{"compound": "trigonal SrGe2(11-20) slab", "system": "12.5 Å film", "method": "PBE", "γ_surf [J/m2]": 0.57}
{"compound": "Tl3AsSe3", "space_group": "R3m", "system": "Zn_Tl defect, 1 in 12", "method": "LDA", "calculated largest energy gap near the Fermi level [eV]": 0.564, "calculated E_LUMO − E_HOMO [eV]": 0.000, "measured": "undoped Tl3AsSe3 (R3m): band gap = 1.3 eV"}
{"compound": "Ta2NbVO10", "space_group": "Pm", "method": "HSE06", "remark": "doubtful: it includes the strain energy of another functional's geometry", "ΔE_mix vs. Pmn21 TaVO5 and Pmn21 TaNbO5 [meV atom⁻¹]": 3.013}
{"compound": "NiO", "space_group": "Fm-3m", "system": "(001) surface, 12.3 Å film", "method": "PBEsol+U", "remark": "doubtful", "work function [eV]": 4.28, "measured": "NiO (NaCl type, Fm-3m): work function = 5.55 eV"}
{"compound": "HfNbW2C3", "space_group": "R3m", "system": "Mo_Nb defect, 1 in 4", "method": "PET-OMat-S (machine-learned potential)", "energy of substitution [eV]": 0.49}
{"compound": "Mg2PtSi", "space_group": "P63/mmc", "system": "neutral Mg vacancy, 32-atom cell, from the pure elements", "method": "LDA", "remark": "doubtful", "energy of formation [eV]": -0.17}
{"compound": "InAl4GaN6", "space_group": "Pm", "method": "PET-MAD-S 1.6 (machine-learned potential)", "Hill shear modulus [GPa]": 110.8, "Hill-averaged Young's modulus [GPa]": 278.8, "highest Γ-point phonon frequency of the simulation cell [cm⁻¹]": 801.1, "ΔE_mix vs. Pm InGa5N6 and Pm InAl5N6 [meV atom⁻¹]": -2.195, "isotropic Poisson ratio (VRH)": 0.258, "HV (empirical estimate) [GPa]": 16.74}
{"compound": "alpha-Bi2O3(010) slab", "space_group": "P21/c", "system": "8.1 Å film", "method": "PBE+D4", "valence band maximum below the vacuum level [eV]": 5.03}